DFT results

Within LDA, AlZrSe (P4/nmm, no. 129) is found to have an atomic volume of 18.9 Å³ per atom.